Simulation summary

Calculations on Cu2InBSe4 (space group I-4) with DFT-PBEsol yield a compression modulus of 78 GPa.
With PET-OMat-S (machine-learned potential), we obtain for CsRhSe2 (space group R-3m) a compression modulus of 49 GPa.
With hybrid DFT (HSE06), we obtain for Ti3GaB (space group Cmcm) a compression modulus of 140 GPa.
With BLYP, we obtain for K2NaRhH6 (space group P-3m1) a compression modulus of 13 GPa.
With PET-OMAD-S (machine-learned potential), we obtain for NaCaBN2 (space group I-4m2) a compression modulus of 55 GPa.
Calculations on VP4 (space group C2/m) with PET-OMat-S (machine-learned potential) yield a compression modulus of 103 GPa.
Calculations on PNO2H6 (space group C2/m) with rVV10 yield a compression modulus of 21 GPa.
With DFT-PBEsol, we obtain for KLiTe (space group P-6m2) a compression modulus of 20 GPa.
Calculations on CaMg2Zn3 (space group P4/mmm) with MACE-MPA-0 (machine-learned potential) yield a compression modulus of 40 GPa.
Calculations on TiNb4 (space group R-3m) with PET-OMat-S (machine-learned potential) yield a compression modulus of 152 GPa.
With PET-OMat-S (machine-learned potential), we obtain for NbNi (space group P4/mmm) a compression modulus of 178 GPa.
Calculations on CaLa2TiO6 (space group C2/m) with MACE-MPA-0+D3(BJ) (machine-learned potential) yield a compression modulus of 139 GPa.
Calculations on AlPS2TeSe (space group P1) (1/1 superlattice) with DFT-PBEsol yield a compression modulus of 21 GPa.
With PET-OMAD-S (machine-learned potential), we obtain for Cd4Hg2S3TeSe2 (space group Cm) a compression modulus of 52 GPa.
Calculations on La4Pd2Zn2BC (space group I4/mmm) with DFT (r2SCAN) yield a compression modulus of 74 GPa.
Calculations on HfNbV2C4 (space group Cmmm) with DFT-PBEsol yield a compression modulus of 292 GPa.
With DFT-PBEsol, we obtain for Ag4Pt2GaGe (space group P-6m2) a compression modulus of 133 GPa.
Calculations on Sc3Hf2ZrNi6 (space group C2/m) with DFT-PBEsol yield a compression modulus of 140 GPa.
Calculations on Cu2HgPbSe4 (space group I-42m) with PET-OMat-S (machine-learned potential) yield a compression modulus of 50 GPa.
Calculations on GaTaO4 (space group Cmmm) with DFT-PBEsol yield a compression modulus of 206 GPa.
Calculations on Sr6AsP3 (space group Cm) with hybrid DFT (HSE06) (remark: doubtful: it relaxed to a cell whose proportions differ from the given one's by over 8%) yield a compression modulus of 32 GPa.
Calculations on MoNiSi2 (space group P4/nmm) with DFT-PBEsol yield a compression modulus of 210 GPa.
With SevenNet-l3i5+D3(BJ) (machine-learned potential), we obtain for Cs2OsO2Br4 (space group C2/m) a compression modulus of 13 GPa.
Calculations on Ni10SnGe (space group C2/m) with SevenNet-0 (machine-learned potential) yield a compression modulus of 191 GPa.
With EAM (force field), we obtain for TiMo2Pt (space group P42/mmc) a compression modulus of 210 GPa.
Calculations on ZnY3N (space group Pmmm) with PET-OMat-S (machine-learned potential) yield a compression modulus of 64 GPa.
With DFT-PBEsol, we obtain for Sc2AsS (space group P63/mmc) a compression modulus of 98 GPa.
With DFT-PBEsol, we obtain for W2CSi (space group Imm2) a compression modulus of 243 GPa.
With PBE0-1/3, we obtain for MgZn4STe4 (space group I-4) a compression modulus of 51 GPa.
With DFT-PBEsol, we obtain for W3Ta2C5 (space group P-6m2) a compression modulus of 365 GPa.
Calculations on SrPt3Sn2 (space group P6/mmm) with DFT-PBEsol yield a compression modulus of 117 GPa.
With DFT-PBEsol, we obtain for Ba2Bi2O2S3 (space group C2/m) a compression modulus of 46 GPa.